PBEsol predicts that Au4NF [P-43m] (at 10 GPa) (remark: doubtful) has a length of lattice vector a of 4.673 Å, an average nearest-neighbor distance ⟨dNN⟩ of 1.971 Å and a minimum first-shell coordination distance d_min of Au of 1.945 Å. Experiment gives SiC (F-43m) a formation enthalpy of -62.7 kJ/mol, or -0.325 eV/atom (3C, 298 K). PBE gives 3C-SiC [F-43m] (remark: doubtful: it includes the strain energy of another functional's geometry) an enthalpy of formation of -0.27 eV per atom. SCAN predicts that ordered Si0.1Ge0.9 [Imm2] has a computed minimum vertical band gap of 0.443 eV. PET-OMat-S (machine-learned potential) gives Ag2GaAlO4 [P-6m2] (-0.8% biaxial strain in the (10-10) plane) a mean atomic volume of 11.8 Å3/atom. PET-MAD-S 1.6 (machine-learned potential) predicts that rutile TiO2 [P42/mnm] (+0.5% biaxial strain in the (001) plane) has an E(ε) − E(0) of 0.572 meV atom⁻¹ and an average of the two in-plane principal stresses (tension taken as positive) of 1.744 GPa. LDA gives MnNi intermetallic [Amm2] (+1% uniaxial strain along [010]) (remark: doubtful: the average over energy may be far from the value at the Fermi level itself, and can even change the other way) a D(E) averaged from about 0.4 eV below to about 0.4 eV above EF of 1.180 states/eV per atom. HSE03 gives MgHgZnTe3 [Cm] (remark: doubtful: it includes the strain energy of another functional's geometry) a ΔE relative to the P3m1 ordered structure (33% unlike pairs) of 1.305 meV atom⁻¹. r2SCAN predicts that ZnSnSSe [Amm2] (at 6 GPa) has a mean atomic volume of 20.3 Å3/atom.